With DFT-PBE, we obtain for BaPbHf2O6 in P4/mmm (remark: doubtful) a hole mass (harmonic mean over directions) of 1.568 m_e.

With WC, we obtain for trigonal LaAl<sub>2</sub>ScO<sub>6</sub> in P3m1, trigonal (remark: doubtful) a hole mass (harmonic mean over directions) of 1.348 m_e.